crystal, case, functional, remark, Fermi contact hyperfine constant of ⁷⁵As [MHz], axial component T of the As-75 hyperfine tensor (A∥ = a_iso + 2T) [MHz]
zinc blende GaAs, "complex formed by S replacing As and a missing Ga atom, charge -1, spin 1/2, about Cs symmetry, nucleus: As with 4 Ga at 2.45 to 2.50 Å, 4.17 Å from the atom with the most spin, mean of 2 alike", r2SCAN on HSE06 geometries, the isotropic part lacks core polarization; in a test radical the isotropic part was over 25% off the all-electron value, 24.8, 16.3
tetragonal GeO2, "complex formed by As replacing Ge and interstitial H, charge +1, spin 1/2, about C1 symmetry, nucleus: As with 6 O at 1.80 to 2.21 Å, part of the defect and with the most spin", PBEsol on HSE06 geometries, this charge is never the stable one; the isotropic part lacks core polarization; in a test radical the isotropic part was over 25% off the all-electron value, 6245, 23.1